Ru(10-10) bearing 6.5 terrace Cl per nm², etch step *RuO2Cl + *Cl → RuO2Cl2(g) (the Ru is an adatom, and takes Cl from the terrace), A = 0.92 nm² per surface cell by r2SCAN+rVV10 (remark: r2SCAN+rVV10's magnetism here may be an artefact; the saddle may be that of another motion) => ruthenium-chlorine distance in the transition-state geometry, for the bond that forms 2.38 angstrom, Ru-Cl interatomic distance at the saddle point, shorter of two bonds the reaction breaks 2.75 angstrom, Ru-Cl distance at the transition state, a bond that the reaction breaks, longer of two 3.93 angstrom, minimum possible magnitude of the TS imaginary frequency 55 1/cm
O vacancy near the interface of nitrided SiO2 on 4H-SiC(11-20), 2-coordinated site (all Si) in amorphous SiO<sub>2</sub>, 2.6 Å away from interface 1 by HISS (remark: one site in one model; one charge is only metastable; its rebonding leaves an atom further out short of a bond; not converged with the cell's size; the same calculation in HSE06 missed its lab check) => E<sub>t</sub> − E<sub>v</sub> (+2/0), 4H-SiC -0.01 eV
substitutional Mg at the Mo site 4.6 Å below the Mo/Si-terminated (110) surface of tetragonal MoSi<sub>2</sub> by BEEF-vdW on rescaled rev-vdW-DF2 geometries (remark: the same calculation in rev-vdW-DF2 missed its lab check on pure metals) => substitution energy E<sub>sub</sub> (Mg on the Mo site, elemental solid reference states) 3.27 eV
gaseous AlH3(NHMe2), name: (dimethylamine)trihydridoaluminium by binary-encounter-Bethe (BEB) theory on G0W0 levels//ωB97X-D3(BJ) (remark: this method missed its lab check) => maximum total EI cross section 12.9 Å²
an extra La atom in amorphous Mo2C, relaxed from the largest voids, mean over sites by PBEsol on r2SCAN geometries (remark: the same calculation in r2SCAN missed its lab check; a learned potential made the glass; a lower path may be missing; single hops understate the barrier to diffusion) => energy barrier of the most facile single hop 2.83 eV, transition-state solution energy for the easiest hop, relative to bulk lanthanum 4.10 eV
gaseous CH2tBu, name: neopentyl radical by G0W0@ωB97X-D3(BJ)//ωB97X-D3(BJ) (remark: not checked against measurements) => binding energy of the occupied level numbered 1 from the HOMO, degenerate sets counted once 8.4 eV, binding energy of the occupied level numbered 2 from the HOMO, degenerate sets counted once 11.8 eV, binding energy of the occupied level numbered 3 from the HOMO, degenerate sets counted once 12.1 eV, binding energy of the occupied level numbered 4 from the HOMO, degenerate sets counted once 13.3 eV, binding energy of the occupied level numbered 5 from the HOMO, degenerate sets counted once 13.8 eV, binding energy of the occupied level numbered 6 from the HOMO, degenerate sets counted once 14.5 eV
amorphous multicomponent oxide with In, Ga and Zn cations in a mole ratio of 5:1:6, Ga atom (bonded to 4 O; 2.42 Å from the defect) at an O vacancy with one H 2.7 Å away (charge -1; as H on metal; the missing O was bonded to 2 In and 2 Zn; the metals nearest to the vacant site are In at 1.7 Å, Zn at 1.9 Å, In at 2.0 Å, Zn at 2.7 Å and Ga at 3.6 Å) by HSE06 on r2SCAN geometries (remark: such values missed their lab check; a learned potential made the glass; it may ionize in a larger cell; metals trap two of the electrons, and in HSE06 such forms are almost never as stable as charge +1) => ⁷¹Ga quadrupolar coupling constant C_Q -13.4 MHz
gaseous MgCp(OSiMe3), name: (cyclopentadienyl)(trimethylsiloxo)magnesium by binary-encounter-Bethe (BEB) theory on Hartree-Fock orbitals with an ωB97M-V threshold (remark: not checked against measurements) => 10 eV total electron ionisation (EI) cross-section 0.346 Å², 12 eV total electron ionisation (EI) cross-section 1.40 Å², 15 eV total electron ionisation (EI) cross-section 3.61 Å², 20 eV total electron ionisation (EI) cross-section 9.45 Å², 30 eV total electron ionisation (EI) cross-section 17.8 Å², 50 eV total electron ionisation (EI) cross-section 24.7 Å²